First-principles data

According to GGA-PBEsol, Br at the Te position (site 4 of 4) in ordered ZnSe$_{0.5}$Te$_{0.5}$ (P3m1) (1 in 12) (remark: doubtful) has an energy of substitution of 0.58 eV.
At the r²SCAN level, Au at the Pd position (12-fold site) in YPd$_{5}$Si (P4/mmm) (1 in 20) shows an energy of substitution of 0.38 eV.
At the BEEF-vdW level, Mg at the In position in BaInBi$_{4}$ (F-43m) (1 in 4) (remark: doubtful: it includes the strain energy of another functional's geometry) shows an energy of substitution of 0.56 eV.
According to PET-OMat-S (machine-learned potential), Ga at the Si position (5-fold site) in La$_{2}$VIr$_{4}$Si$_{3}$ (P-4m2) (1 in 9) has an energy of substitution of 0.89 eV.
At the HSE level, Si substituting for As (site 4 of 4) in In6AlP3As4 (Cm) (1 in 12) shows an energy of substitution of 1.21 eV.
At the PET-OMat-S+D3(BJ) (machine-learned potential) level, Ba substituting for Rb (site 1 of 2) in Rb2GeF6 (P63mc) (1 in 8) shows an energy of substitution of -1.10 eV.
According to GGA-PBEsol, Al at the Si position (site 3 of 3) in Y$_{2}$Ir$_{3}$GaSi$_{4}$ (C222) (1 in 12) has an energy of substitution of 0.43 eV.
According to r2SCAN+D3(BJ)-ATM, Ge at the Sn position in cubic antiperovskite Ca$_{3}$SnO (1 in 8) has an energy of substitution of 0.39 eV.